Computed values

Compound, Space group, Case, measured, Theory, Remark, Result
Pt2SeTe, -, sheet, -, LDA, -, electronic DOS in a window of about ±0.2 eV centered on the Fermi energy 0.585 states/eV per atom
BiPd, P63/mmc, -, -, PBEsol, -, electronic DOS in a window of about ±0.2 eV centered on the Fermi energy 0.480 states/eV per atom
trigonal Fe2PdMn, "P3m1, #156", "biaxial ε_∥ = -1%, (0001) plane", -, r2SCAN, not the ground state, electronic DOS in a window of about ±0.2 eV centered on the Fermi energy 0.881 states/eV per atom; average band velocity magnitude at E_F 2.851 10⁵ m/s; spin polarization around the Fermi energy -61.08 %; maximum atom-resolved spin moment 3.339 μB
tetragonal ordered PtGe0.5Si0.5, "P4/mmm, #123", -, -, PBE, -, electronic DOS in a window of about ±0.2 eV centered on the Fermi energy 0.497 states/eV per atom; average band velocity magnitude at E_F 6.499 10⁵ m/s
hexagonal InN, "P-6m2, #187", -, -, WC, doubtful, electronic DOS in a window of about ±0.2 eV centered on the Fermi energy 0.193 states/eV per atom
trigonal MoReSSe3, "P3m1, #156", -, -, LDA, -, electronic DOS in a window of about ±0.2 eV centered on the Fermi energy 0.581 states/eV per atom
zinc-blende NbN, "F-43m, #216", -, -, PBE, -, electronic DOS in a window of about ±0.2 eV centered on the Fermi energy 0.695 states/eV per atom; average band velocity magnitude at E_F 3.718 10⁵ m/s; E − E(WC-type) 422.3 meV atom⁻¹
tetragonal CoPt3Si4, "I4mm, #107", -, -, PBE, -, electronic DOS in a window of about ±0.2 eV centered on the Fermi energy 0.192 states/eV per atom
orthorhombic ordered Hf0.25Zr0.75N, "Cmmm, #65", -, -, PBE, -, electronic DOS in a window of about ±0.2 eV centered on the Fermi energy 0.316 states/eV per atom
B2 AuZn, "Pm-3m, #221", -, -, AM05, -, electronic DOS in a window of about ±0.2 eV centered on the Fermi energy 0.242 states/eV per atom; average band velocity magnitude at E_F 15.12 10⁵ m/s
Ga3Ge2, P4/mbm, -, -, LDA, -, electronic DOS in a window of about ±0.2 eV centered on the Fermi energy 0.457 states/eV per atom
tetragonal Pb2HgSn2Te5, "P4mm, #99", pressurized to 4 GPa, -, LDA, -, electronic DOS in a window of about ±0.2 eV centered on the Fermi energy 0.322 states/eV per atom
trigonal NiCuAl3, "P3m1, #156", -, -, rSCAN, -, electronic DOS in a window of about ±0.2 eV centered on the Fermi energy 0.188 states/eV per atom
tetragonal Ti2Ag, "I4/mmm, #139", -, -, LDA, -, electronic DOS in a window of about ±0.2 eV centered on the Fermi energy 0.740 states/eV per atom; average band velocity magnitude at E_F 3.295 10⁵ m/s
trigonal BaSrPt2As2, "P-3m1, #164", [11-20] axis strained uniaxially by -1%, -, PBEsol, -, electronic DOS in a window of about ±0.2 eV centered on the Fermi energy 0.643 states/eV per atom; E(ε) − E(0) 0.842 meV atom⁻¹; uniaxial normal stress (compression negative) -1.061 GPa
cubic Ba2NiMoS6, "Fm-3m, #225", -, -, PBEsol, -, electronic DOS in a window of about ±0.2 eV centered on the Fermi energy 0.642 states/eV per atom
tetragonal IrPd2NiGe2, "P-4m2, #115", [100] axis strained uniaxially by -2.4%, -, PBE, -, electronic DOS in a window of about ±0.2 eV centered on the Fermi energy 0.415 states/eV per atom; E(ε) − E(0) 2.549 meV atom⁻¹; uniaxial normal stress (compression negative) -2.106 GPa
orthorhombic SnGe2, "Pnnm, #58", -, -, PBEsol, -, electronic DOS in a window of about ±0.2 eV centered on the Fermi energy 0.504 states/eV per atom
rock-salt NbC, "Fm-3m, #225", -, -, r2SCAN, -, electronic DOS in a window of about ±0.2 eV centered on the Fermi energy 0.352 states/eV per atom; average band velocity magnitude at E_F 8.441 10⁵ m/s
cubic TiW, "Pm-3m, #221", [111] axis strained uniaxially by +2.4%, -, RPBE, -, electronic DOS in a window of about ±0.2 eV centered on the Fermi energy 1.746 states/eV per atom; average band velocity magnitude at E_F 4.249 10⁵ m/s; E(ε) − E(0) 4.443 meV atom⁻¹; uniaxial normal stress (compression negative) 3.602 GPa
rhombohedral RuCo3Si4, "R3, #146", [1-100] axis strained uniaxially by -1.5%, -, PBEsol, -, electronic DOS in a window of about ±0.2 eV centered on the Fermi energy 0.608 states/eV per atom; spin polarization around the Fermi energy -31.44 %; maximum atom-resolved spin moment 0.250 μB; E(ε) − E(0) 2.343 meV atom⁻¹; uniaxial normal stress (compression negative) -4.522 GPa
orthorhombic NaLiMn2S4, "Pmm2, #25", "biaxial ε_∥ = +1%, (001) plane", -, AM05, not the ground state, electronic DOS in a window of about ±0.2 eV centered on the Fermi energy 0.444 states/eV per atom; spin polarization around the Fermi energy 70.42 %; maximum atom-resolved spin moment 3.814 μB
VSeTe, -, two-dimensional crystal, -, PBEsol, -, electronic DOS in a window of about ±0.2 eV centered on the Fermi energy 0.417 states/eV per atom; spin polarization around the Fermi energy -12.47 %; maximum atom-resolved spin moment 0.775 μB
orthorhombic TaGeSi, "Fdd2, #43", -, -, r²SCAN+SOC, -, electronic DOS in a window of about ±0.2 eV centered on the Fermi energy 0.251 states/eV per atom
hexagonal SiSe2, "P6_3/mmc, #194", -, -, LDA, doubtful, electronic DOS in a window of about ±0.2 eV centered on the Fermi energy 0.393 states/eV per atom
CaCu5-type YCu5, P6/mmm, -, -, LDA, -, electronic DOS in a window of about ±0.2 eV centered on the Fermi energy 0.559 states/eV per atom
Cd2ReC2, Imm2, -, -, WC, -, electronic DOS in a window of about ±0.2 eV centered on the Fermi energy 0.389 states/eV per atom
orthorhombic ZnSiPSb, "Pmm2, #25", -, -, PBEsol, -, electronic DOS in a window of about ±0.2 eV centered on the Fermi energy 0.159 states/eV per atom; average band velocity magnitude at E_F 3.212 10⁵ m/s
hexagonal Ag3Zn3Ga2, "P-6m2, #187", -, -, PBEsol, -, electronic DOS in a window of about ±0.2 eV centered on the Fermi energy 0.232 states/eV per atom
monoclinic Nb2Mo3, "C2/m, #12", [100] axis strained uniaxially by +1%, -, r2SCAN, -, electronic DOS in a window of about ±0.2 eV centered on the Fermi energy 0.529 states/eV per atom; E(ε) − E(0) 0.888 meV atom⁻¹; uniaxial normal stress (compression negative) 1.781 GPa
rhombohedral AgSn2As2, "R-3m, #166", -, -, LDA, -, electronic DOS in a window of about ±0.2 eV centered on the Fermi energy 0.357 states/eV per atom
tetrataenite (NiFe), -, "biaxial ε_∥ = +1.5%, (100) plane", "unstrained Fe0.5Ni0.5 (alloy, Fm-3m): ordered moment = 2.6 μB (for Fe, neutron diffraction and magnetometry)", WC, -, electronic DOS in a window of about ±0.2 eV centered on the Fermi energy 0.652 states/eV per atom; average band velocity magnitude at E_F 4.531 10⁵ m/s; spin polarization around the Fermi energy -29.37 %; maximum atom-resolved spin moment 2.557 μB